## (101) facet of SiO₂ in the α-cristobalite phase capped with 4.9 OCH₃ per nm², surface O atom (bonded to Si, and to Al of the adsorbate; 1.3 Å below the adsorbate-free surface's top heavy atom) beside reacted AlMe2Cl (split into CH3AlCl (on O) and C2H6 (with CH3 from the slab, with no bond to the surface)), surface coverage 0.61 nm⁻²
r2SCAN on r2SCAN+rVV10 geometries results
remark: other products may be lower
Bader charge of O (ground state): -1.63 e
Bader charge of O (with the core hole, counting its charge): -0.90 e